formula & symmetry & case & functional & remark & result \\
\hline
niobium disilicide & P6$_2$22 & substitutional Os impurity at the Si site & PBEsol on r2SCAN geometries & not checked against measurements & Os impurity formation energy, referenced to bulk Os and bulk Si 2.48 eV \\
MgZnO$_2$ in space group Pmc2₁ doped to 2.6×10²¹ cm⁻³ with Al on the Mg sublattice (12.5% of sites) & - & long-range-ordered alloy, regularly spaced neutral dopants, constrained to the pristine r2SCAN cell, no SO coupling & HSE06 on r2SCAN geometries & not checked against measurements & rigid-band Fermi level above the CBM of the pristine host at the same electron density 1.589 eV; Fermi-level density of states N(E$_F$) for the same number of electrons in rigid host bands 3.3e+21 per eV per cm³ \\
ruthenium & Fm$\bar{3}$m & constant hydrostatic P = 4 GPa, tension ∥ [111], other σ$_{ij}$ relaxed, σ and ε referenced to the state under P alone & r2SCAN meta-GGA & past the first instability in r2SCAN & shortest Ru–Ru bond length at peak stress among bonds present in the unstrained crystal 2.59 angstrom; length of the longest original Ru–Ru bond at the stress maximum 3.01 angstrom \\
bare AlN(10-10) & - & ordered monolayer of the phosphonic acid C11H26NO3P (R-PO(OH)2 → RPO3H* + H*, R = 11-aminoundecyl, H* on a surface anion), 2.59 molecules per nm², 2 per cell & rev-vdW-DF2 & this kind of calculation missed its lab check; protons moved, so the layer isn't quite the equation's product & monolayer height, measured from the uncoated surface's highest atom to the molecules' highest atom with H omitted 9.6 angstrom \\
PbF$_2$ (β polymorph), (111) surface & - & reaction Pb(acac)2* → Pb vacancy + Pb(acac)2(g) at a top Pb atom (originally bonded to 7 F), 1.35 nm^2 surface supercell & rev-vdW-DF2//r2SCAN+rVV10 & not checked against measurements; a state may be metastable; may include a rearrangement of the surface; the vacancy's form may be peculiar to r2SCAN+rVV10 & etch product desorption energy 2.65 eV \\
a 4-atom Co cluster on θ-TaN(0001), with a full layer of NH in the places of the next N & - & unreacted with the surface & DFT (PBEsol) & the same calculation in r2SCAN+rVV10 missed its lab check; rests on an intact structure that is metastable against reacting with the surface; an idealized termination & flat-lying to heaped or upright conversion energy -0.02 eV \\
wurtzite-phase AlN(0001) layer between two platinum (111) contacts held at the same potential & - & 8 cation planes thick, fcc Pt strained to fit the film, single domain, with 1/3 O added for each outermost cation at its top interface & PBEsol on r2SCAN+rVV10 geometries & not checked against measurements; an electrode reconstructed; an interface reacted & up-minus-down polarization difference in n-type SBH, averaged over both electrodes -0.55 eV; excess energy of the P↑ state over the P↓ state 0.44 J/m2 \\
extra Ge atom in organosilicate glass (SiCOH) with one methyl group to each Si & - & charge q = +2, E$_F$ − E$_{VBM}$ = E$_g$/2, mean of the per-cell minimum-energy sites & HSE06 on r2SCAN geometries & not checked against measurements; the glass is a bond-switching model & dissolution energy with respect to a free Ge atom 0.82 eV \\
bare β-Mo2N(001) & - & ordered monolayer of the phosphonic acid C4H11O3P (R-PO(OH)2 → RPO3H* + ½ H2, R = butyl), 3.69 molecules per nm², 2 per cell & r2SCAN+rVV10 on rev-vdW-DF2 geometries & not checked against measurements; r2SCAN+rVV10's magnetism here may be an artefact; the uncoated surface has a lower, rebuilt form; protons moved, so the layer isn't quite the equation's product & monolayer formation energy per molecule from the uncoated substrate and the vapor (negative values favorable) -3.79 eV \\
Al2SbAs & P-4m2 & I on As's site, an ordered alloy & HSE06 hybrid DFT & - & distance between I and its nearest neighbor Al in the +2 charge state 2.90 angstrom; displacement of I from the lattice site in charge state +2 0.00 angstrom \\
underdense amorphous InGaZnO$_4$ of density 5.53 g/cm³ & - & O atom (of a hydroxyl; neighbours Ga at 2.01 Å (which has 5 O), Zn at 2.02 Å (5 O), Ga at 2.21 Å (5 O); H at 0.976 Å; 0.98 Å from the defect) at two interstitial H from a split H2 (charge 0; as one H on metal and a hydroxyl; the metals nearest to either H are Zn at 1.6 Å, Ga at 2.4 Å, Zn at 2.5 Å, Ga at 2.6 Å and Zn at 2.7 Å) & r2SCAN meta-GGA & not checked against measurements; a learned potential made the glass; with the core hole its sign may differ & initial-state O 1s binding energy relative to the average for oxygen in the defect-free film 0.84 eV; O 1s BE shift (initial state only, same atom, defective minus pristine) 1.61 eV \\
gaseous MoMeF4 & - & name: tetrafluoro(methyl)molybdenum & binary-encounter-Bethe (BEB) theory on G0W0 levels//ωB97X-D3(BJ) & not checked against measurements & total ionization cross section at an incident electron energy of 10 eV 0.00832 Å²; total ionization cross section at an incident electron energy of 12 eV 0.0866 Å²; total ionization cross section at an incident electron energy of 15 eV 0.443 Å²; total ionization cross section at an incident electron energy of 20 eV 2.47 Å²; total ionization cross section at an incident electron energy of 30 eV 6.22 Å²; total ionization cross section at an incident electron energy of 50 eV 9.97 Å² \\
gas-phase abstraction reaction between Rh(Me-amd)(CO)$_2$ and NH$_2$ producing Rh(CH$_3$NC(CH$_3$)NCH$_2$)(CO)$_2$ plus NH$_3$ & - & Me-amd: N,N'-dimethylacetamidinate & transition-state theory with Eckart tunneling on ωB97M-V//ωB97X-D3(BJ) & not checked against measurements; overstated, as the saddle lies below the reactants & decadic logarithm of the reaction rate constant in cm³ per molecule per second at 100 °C in the high-pressure limit -13.5; decadic logarithm of the reaction rate constant in cm³ per molecule per second at 200 °C in the high-pressure limit -13.7; decadic logarithm of the reaction rate constant in cm³ per molecule per second at 300 °C in the high-pressure limit -13.7; decadic logarithm of the reaction rate constant in cm³ per molecule per second at 400 °C in the high-pressure limit -13.8 \\
4H-silicon carbide & P6$_3$mc & substitutional K impurity at the C site, 4H polytype, hexagonal carbon site, q = +1, 2 unpaired spins, without phonon-carrier scattering, defect density 1e20 cm⁻³ & PBEsol (partly with r2SCAN force constants) + T-matrix and Boltzmann transport & the same calculation in r2SCAN missed its lab check on dopants that give free carriers; the defect's scattering is probably a little low; leaves out scattering by the defect's spin or reorientation; from a small supercell, whose images affect the defect strongly; sensitive to a small gap between the defect's levels & κ$_L$ (⊥ c, 300 K) 148 W/m·K; κ$_L$ ∥ c at 300 K 132 W/m·K \\
SF$_6$ on the GaN(0001) surface with 3/4 ML NH$_2$ and 1/4 ML NH$_3$ on the top Ga atoms & - & adsorbed as the whole molecule, 0.95 per square nanometre & r2SCAN+rVV10 & the slab has an unscreened polarization field & adsorption-induced deformation energy of the surface 0.00 eV; adsorbate distortion energy 0.00 eV; interaction energy of the deformed adsorbate and surface -0.25 eV; nonlocal correlation contribution to the adsorption energy (dispersion) -0.19 eV \\
adsorbed AlHF on Al-terminated Ni$_2$Al$_3$(10$\bar{1}$1) & - & - & rev-vdW-DF2 & - & shortest Al(adsorbate)–Al(surface) bond length 2.68 angstrom; minimum adsorbate–surface H–Al distance 1.73 angstrom; d(Al–F) in the adsorbate 1.68 angstrom; d(Al–H) in the adsorbate 1.76 angstrom \\
zinc-blende GaAs & F-43m & Au on Ga's site, charge 0, spin 1, about C3v symmetry & PBEsol on HSE06 geometries & the ground state is unsure; sensitive to the k-mesh & total spin population on the As atoms 1.43 electrons; total spin population on the Au atoms 0.27 electrons; total spin population on the Ga atoms 0.31 electrons \\
tungsten disulfide & - & struck W lattice atom, 2H polytype, bonded to 6 S, 150-atom supercell at 0 K, r2SCAN+rVV10 lattice, recoil along [-1 0.73 0.27 -0.02], 55° off a bond direction, passing 0.8 Å from the W atom 3.1 Å ahead, single trajectory at 51.4 eV recoil & r2SCAN molecular dynamics & - & primary knock-on atom (PKA) kinetic energy E$_k$ at a simulation time of 9.08 fs 46.48 eV; primary knock-on atom (PKA) kinetic energy E$_k$ at a simulation time of 12.33 fs 43.36 eV; primary knock-on atom (PKA) kinetic energy E$_k$ at a simulation time of 19.21 fs 35.64 eV; primary knock-on atom (PKA) kinetic energy E$_k$ at a simulation time of 29.59 fs 16.91 eV; primary knock-on atom (PKA) kinetic energy E$_k$ at a simulation time of 43.06 fs 6.13 eV; primary knock-on atom (PKA) kinetic energy E$_k$ at a simulation time of 64.42 fs 2.01 eV \\
trigonal yttrium oxyfluoride & - & substitutional vanadium impurity at the Y site, optimal growth conditions for doping, V at -0.57 eV and Y at -3.81 eV on a chemical-potential scale where the pure elements are 0 & r2SCAN with HSE06 band edges & the defect may not keep this charge in a larger cell; an unsure finite-size correction; not checked against measurements & formation energy at the VBM for charge state -4 25.12 eV \\
a single Sb adatom on Si(100)-(2×1), with one Cl on each dimer atom & - & - & HSE06+D3(BJ)//r2SCAN+rVV10 & not checked against measurements; the adatom is metastable, as it's lower once it enters or rearranges the surface & E$_b$ of the adatom relative to the free atom (negative = bound) -0.226 eV \\
borophosphosilicate glass with three B and two P to 14 Si (modelled as Si28B6P4O75) & - & reaction P=O + H2 → P(H)-OH of one molecule with one P=O bond, at one 1.45 Å bond picked as typical, with the attacked P bonded to O at 1.45, O at 1.56, O at 1.56 and O at 1.58 Å, and the double bond's O to 1 P & r2SCAN+rVV10 & the glass is a bond-switching model & ZPE(pre-reaction complex) − ZPE(free molecule) − ZPE(empty glass) 0.16 eV; ΔZPE‡ relative to the separated gas molecule and glass host 0.11 eV; ΔE$_{ZPE}$ for the reaction (starting from the free gas and the empty glass) 0.32 eV \\
clean Au(111) & - & band of the symmetric C-H stretch of CH3 bonded to Si (3 modes per cell) at the reacting site after the step SiMe3(NMe2) → SiMe3* + NMe2*, supercell cross-section 1.2 nm² & rev-vdW-DF2 & the real surface's full reconstruction is left out; the product may have lower forms & bond length averaged over the stretching bonds 1.105 angstrom \\
amorphous mixed oxide of indium, gallium and zinc in the atomic proportions 3:1:1 & - & O atom (bonded to 3 In; 3.25 Å from the defect) at an O vacancy (charge 0; the missing O was bonded to 3 In and 1 Zn; nearest metals In at 1.8 Å, In at 2.1 Å, Zn at 2.4 Å, In at 2.4 Å and Ga at 2.9 Å) & r2SCAN meta-GGA & such values missed their lab check; a learned potential made the glass & ¹⁷O quadrupolar coupling constant C_Q 3.82 MHz; electric-field-gradient (EFG) asymmetry η 0.67 \\
amorphous In2O3 & - & In atom (bonded to 5 O; 2.66 Å from the defect) at interstitial H (charge +1; as a hydroxyl; nearest metals In at 2.6 Å, In at 2.6 Å, In at 2.6 Å, In at 2.7 Å and In at 2.8 Å) & r2SCAN meta-GGA & such values missed their lab check, which had only other elements; a learned potential made the glass; the sign means little, as η is near 1 & ¹¹⁵In C_Q 221 MHz; electric-field-gradient (EFG) asymmetry η 0.93 \\